DFT results

According to r²SCAN, Pu5AgHg2 (I4/mcm) has a formation energy per atom of -0.14 eV/atom.
At the r2SCAN+rVV10 level, Hg2PoS (I-42d) shows a magnetic moment per atom of 0.00 μB/atom.
At the r²SCAN level, Sc5Pt2Bi (Cmcm) shows a mass density of 8.05 g/cm^3, an energy above the convex hull of competing phases of 54 meV per atom, a cohesive energy Ec of 5.17 eV/atom and a D(EF) of 0.86 per eV per atom.
According to r2SCAN+rVV10, NaCo2InIr2S8 (P-1) has a formation energy per atom of -0.53 eV/atom.
According to r²SCAN, PbTi11N11 (P4/nmm) has an average volume per atom of 10.9 Å^3/atom.
At the r²SCAN level, ScGaO (P21/c) shows a formation energy per atom of -2.29 eV/atom.
According to r²SCAN, SrMn2Ge (Cmcm) has a magnetic moment per atom of 0.00 μB/atom.
At the r²SCAN level, VPd5 (P4/mmm) shows a mass density of 11.01 g/cm^3, an energy above the convex hull of competing phases of 12 meV per atom, a cohesive energy Ec of 4.41 eV/atom and a D(EF) of 0.94 per eV per atom.
According to r²SCAN, Rh2RuO6 (P42/mnm) (remark: the magnetic order is undecided) has a magnetic moment per atom of 0.00 μB/atom.
At the HSE06 level, ZnAlSbSe (R3m) shows a computed direct band gap of 0.99 eV.
At the r2SCAN+rVV10 level, MnFeSe2I (P21/m) shows a maximum magnetic moment on an individual atom of 4.19 μB, a net magnetization of 0.00 T and a magnetic energy difference ΔE = E_other − EFM (lowest-energy other order) of -242 meV per magnetic atom.
At the r²SCAN level, Ba3H5 (P63/mcm) (remark: the magnetic order is undecided) shows a magnetic moment per atom of 0.11 μB/atom.
According to r²SCAN, TaNbC2 (10-14) (R-3m) has a surface formation energy of 1.62 J/m^2.
At the r²SCAN level, PbY2ZrO6 (R3) shows a shear modulus μ of 60 GPa and an E-modulus of 157 GPa.
At the r²SCAN level, SrMo2O4 (P21/m) shows a formation energy per atom of -2.32 eV/atom.
At the r²SCAN level, La3Th4Ga3 (P4/mbm) shows a formation energy per atom of -0.30 eV/atom.
According to r²SCAN, Cs4NaPbNS3 (Cmcm) has a mass density of 4.22 g/cm^3, an energy above the convex hull of competing phases of 306 meV per atom, a cohesive energy Ec of 2.76 eV/atom and a D(EF) of 0.28 per eV per atom.
At the r²SCAN level, corundum-type titanium(III) oxide (11-23) shows an E_vac − EF of 2.94 eV. When Ti2O3 (R-3c) is measured, the work function is 3.9 eV (single crystal, (10-12) face, UHV cleaved).
According to a test of r2SCAN's magnetic order (no splitting calculated), chromium(III) sulfide (R-3c) has an average altermagnetic spin splitting (HSE06) of 0.000 eV.
At the r2SCAN+U level, MnTcO3 (R-3) shows a maximum magnetic moment on an individual atom of 4.06 μB, a net magnetization of 0.41 T and a magnetic energy difference ΔE = E_other − EFM (lowest-energy other order) of -174 meV per magnetic atom.
According to r2SCAN+rVV10, AlTiSe3 (R3m) has a mass density of 4.56 g/cm^3, an energy above the convex hull of competing phases of 55 meV per atom, a cohesive energy Ec of 4.48 eV/atom and a D(EF) of 0.24 per eV per atom.
At the r2SCAN+U level, ZnNi4O5 (C2/m) shows a B0 of 209 GPa.
According to r²SCAN, K4CuSb3 (P21) has a mass density of 3.29 g/cm^3, an energy above the convex hull of competing phases of 46 meV per atom and a cohesive energy Ec of 2.33 eV/atom.
According to HSE06, Li5CaF7 (Cmcm) has a computed direct band gap of 9.32 eV.